{"compound": "2-atom Ta cluster on bare θ-TaN(0001), ending in Ta", "system": "most favorable adsorption geometry found, cluster unreacted with the surface", "method": "RPBE", "remark": "the same calculation in r2SCAN+rVV10 missed its lab check", "−E_form per atom of the adsorbed cluster, relative to isolated adatoms (positive = stable) [eV]": 0.44, "detachment energy of one atom to an isolated adatom [eV]": 0.87, "E/atom above the bulk metal [eV]": 0.86, "E_b = (E_slab + n E_atom − E_cluster/slab)/n [eV]": 6.62}